Within r2SCAN+rVV10, F8 Ge1 Th1 (P2₁/m) is found to have a formation energy from the elements of -3.56 eV per atom.